Simulation summary

Task: estimate the HISS result for a single sulfur vacancy close to the hBN/1L MoS2 heterointerface (at a depth of 1.5 Å in single-layer MoS2 from interface 1) (remark: one site in one model; shallow levels aren't counted; the defect moves or rebonds away from this site; includes a wider rearrangement of the stack; a broken-symmetry spin state).
Answer: stable defect charge at EF = EV of 1L-MoS2 1 e and equilibrium charge state (EF at the 1L-MoS2 CBM) -1 e

Task: estimate the HSE06+D3(BJ) result for an O dangling bond (backed by one Si) near the interface of amorphous SiO2 on monolayer MoS2 (0.7 Å into the amorphous SiO2 from interface 2) (remark: one site in one model; shallow levels aren't counted; includes a wider rearrangement of the stack; the defect moves or rebonds away from this site).
Answer: stable defect charge at EF = EV of 1L-MoS2 1 e and equilibrium charge state (EF at the 1L-MoS2 CBM) -1 e